Computed values

Compound  Space group  System  Theory  Remark  Result
adlayer of NO on the Al-terminated (100) surface of NiAl  -  surface cell area 1.0 nm²  rev-vdW-DF2  at best metastable in rev-vdW-DF2  work function at a coverage of 4.0 per nm² 4.67 eV; average QTAIM (Bader) charge per adsorbate at 4.0 nm⁻² -2.39 e; work function at a coverage of 8.0 per nm² 5.13 eV; average QTAIM (Bader) charge per adsorbate at 8.0 nm⁻² -2.44 e
AlSc  No. 221  free-standing wire, 0.76 nm across and running along [100],, wire stoichiometry Al$_4$Sc$_4$, 8 atoms in the 1D unit cell  RPBE on rescaled r2SCAN geometries  this method missed its lab check on elements' work functions  Φ 3.55 eV
Rh(100) + 3.5 N/nm² (adsorbed on the bare surface)  -  1.15 nm² surface cell  r2SCAN+rVV10  its electronic state is in doubt; this method missed its lab check on level shifts  surface work function 5.38 eV; shift in work function (ΔΦ) caused by the surface modification 0.17 eV